crystal  space group  case  theory  remark  CBM effective mass [mₑ]
Sc2S3  #70  biaxial ε_∥ = -1.2%, (001) plane  HSE06  doubtful  0.44
GaIn3AlN5  #160  -  r²SCAN+D3(BJ)-ATM  -  0.08
SeO3  #114  at 4 GPa  TASK  -  0.71
WSCl4  P-1  -  r²SCAN+D3(BJ)  doubtful  3.40
Cd3PbSe2Te2  #42  -  r²SCAN  -  0.27
MgCd2Sn2S5  R-3m  -  GGA-PBEsol  doubtful: the gap is so narrow that the bands may be inverted  0.22
Mg2Cd5STe6  #8  under uniaxial strain of -2% in the [010] direction  GGA-PBEsol  -  0.10
In3GaS4  Cm  +1% biaxial strain in the (100) plane  rev-vdW-DF2  -  0.12
C6H6S6  P21/c  at 3 GPa  HISS  -  1.26
Hf3Si3N8  #5  -  r²SCAN  -  0.69
C2Cl4N3Sb  #63  -  r²SCAN  -  0.83
MgGa2SnN4  #25  -  optB88-vdW  -  0.12
YGeTaO6  #149  biaxial ε_∥ = -3%, (0001) plane  mBJ  -  1.29
GaAl4BP6  #8  under uniaxial strain of +3% in the [010] direction  HSE06  -  0.38
Cs2BaCd2S4  #12  -  GGA-PBEsol  -  0.28
SrMg2As2O8  #147  -  mBJ  -  0.64
C6H18N8O6S2  #2  -  rVV10  doubtful: the cell isn't fully relaxed  2.24
MgZn5S4Se2  #156  at 2 GPa  r²SCAN+D4  -  0.19
C2As2F12N2Te4  P21/c  at 2 GPa  HISS  doubtful  1.87
MgSnCl6  #148  -  GLLB-SC  -  0.92
TiSiC2  Pmc21  -  r²SCAN  -  0.96
C4H10Br2CuN10  #2  at 8 GPa  rVV10  doubtful  3.79
HgInTeI  #156  +1.6% (0001) biaxial strain, out-of-plane dimension fixed  r²SCAN+D3(BJ)  -  0.14
Y6MoO12  #148  -  rMS-RPBEl  doubtful  5.93
Cd3Zn3Se5Te  #156  biaxial ε_∥ = -0.8%, (0001) plane  GLLB-SC  -  0.10
KCaSbBr2Cl4  #5  -  GGA-PBEsol  -  1.06
MgGaF5  #2  -  v2-sregTM  -  0.61
ScGaF6  #148  -  HSE06  doubtful  1.06
Ca2Al2S5  #164  -  rev-vdW-DF2  -  0.29
C2H6Se2  P212121  -  vdW-DF2  doubtful  0.98
SrPdO3  #194  -  GGA-PBEsol  -  0.92
KTlAu2I4  #23  biaxial ε_∥ = -3.6%, (010) plane  HSE06  doubtful  0.66